First-principles data

Formula	Symmetry	Method	Remark	Result
In2Hf2O7	C2/m	DFT (r2SCAN)	-	average volume per atom 15.0 Å³/atom
CaSiCl6	R-3	EV93	-	effective mass of electrons 1.72 m₀
orthorhombic B6NSb5	Pmm2, No. 25	DFT (r2SCAN)	-	average volume per atom 16.1 Å³/atom
trigonal Co2NbNiSi5	P3m1, No. 156	DFT-LDA	doubtful: it includes the strain energy of another functional's geometry	formation enthalpy -0.57 eV atom⁻¹